Computed values

TiCoNi$_{2}$Si$_{2}$ (P2$_{1}$/m, monoclinic)
functional: HSE06
electronic density of states near the Fermi level (within about 0.4 eV): 0.401 states/eV per atom

Sc$_{5}$Cu$_{2}$ (C2/c, monoclinic), neutral antisite Cu on the Sc sublattice (next to 2 Cu), supercell size: 28 atoms
functional: HSE06
electronic density of states near the Fermi level (within about 0.4 eV): 0.610 states/eV per atom

Sc$_{10}$Ge$_{3}$Te$_{3}$ (P$\bar{6}$2m, hexagonal)
functional: rMS-RPBEl
electronic density of states near the Fermi level (within about 0.4 eV): 0.759 states/eV per atom

rhombohedral Mn$_{5}$Al$_{8}$, Zn substituting for Mn (next to 6 Al and 6 Mn), 1-in-10 replacement
functional: r2SCAN
electronic density of states near the Fermi level (within about 0.4 eV): 0.486 states/eV per atom
spin polarisation of the electronic states near the Fermi level: -24.14 %
net spin magnetization integrated over the cell: 26.21 μB
largest atomic spin magnetic moment: 3.379 μB

AgCu3Al12 (Fmmm)
functional: PBEsol
remark: doubtful: it relaxed to a cell whose proportions differ from the given one's by over 8%
electronic density of states near the Fermi level (within about 0.4 eV): 0.291 states/eV per atom

BaZnIn (C2/m, monoclinic), neutral native Zn interstitial, supercell size: 24 atoms
functional: r2SCAN
electronic density of states near the Fermi level (within about 0.4 eV): 0.555 states/eV per atom

Y$_{2}$AuCuSi$_{2}$ (P$\bar{6}$m2, hexagonal)
functional: LDA
electronic density of states near the Fermi level (within about 0.4 eV): 0.491 states/eV per atom

ScCo4Al (F-43m), Ga substituting for Co, 1 in 16
functional: r2SCAN
electronic density of states near the Fermi level (within about 0.4 eV): 0.799 states/eV per atom
spin polarisation of the electronic states near the Fermi level: -41.07 %
largest atomic spin magnetic moment: 1.795 μB

Y$_{3}$GaN (Pm$\bar{3}$m, cubic)
functional: rMGGAC
electronic density of states near the Fermi level (within about 0.4 eV): 0.385 states/eV per atom

D022 TaPd3 (I4/mmm), Sc substituting for Ta, 11.1% Sc
functional: r2SCAN
electronic density of states near the Fermi level (within about 0.4 eV): 0.361 states/eV per atom

Ga$_{3}$AlN$_{3}$As (Cm, monoclinic), In substituting for Al (site 1 of 2), 1-in-4 replacement
functional: HSE06
electronic density of states near the Fermi level (within about 0.4 eV): 0.023 states/eV per atom

WPt6Ni (P4/mmm)
functional: HISS
electronic density of states near the Fermi level (within about 0.4 eV): 0.400 states/eV per atom
spin polarisation of the electronic states near the Fermi level: -11.78 %
largest atomic spin magnetic moment: 0.993 μB